Calculated properties

| crystal | space group | method | remark | result |
|---|---|---|---|---|
| tetragonal CdNbNi₂ | No. 123 | PBEsol | doubtful | mean carrier speed at the Fermi energy 3.793 10⁵ m/s |
| monoclinic WMoNi₂ | No. 6 | r2SCAN | - | formation energy per atom 0.03 eV/atom |
| monoclinic CdCuAg₄ | No. 12 | HISS | - | atomic volume 17.3 A^3/atom |
| trigonal MgHg₂ZnTe₄ | No. 156 | LDA | - | atomic volume 31.7 A^3/atom |